Calculated properties

* rhombohedral Bi2GaIn in R-3m: PET-MAD-S 1.6 (machine-learned potential) E_f 0.10 eV atom⁻¹
* cubic Zr3HfO8 in Pm-3m: r2SCAN+D3(BJ) E_f -3.75 eV atom⁻¹